Relaxed structures from a DFT study of the aqueous half-reaction [GeCl2(OH)2(H2O)] + 2 e⁻ ⇌ [GeCl2(OH)2]²⁻ + H2O

They can include metastable forms and fragments. Learned potentials proposed many of the starting structures.

A dissolved species (2 Cl, 1 Ge, 2 H and 2 O atoms, charge -2, singlet), relaxed in B3LYP-D4 in a continuum of water:
7
pbc="F F F"
Ge 0.683 -0.144 0.493
Cl 2.034 1.311 -1.468
Cl -1.109 -1.5 2.122
O -0.025 -1.109 -1.002
O -0.638 1.243 0.527
H 0.395 -0.71 -1.782
H -1.341 0.91 1.11
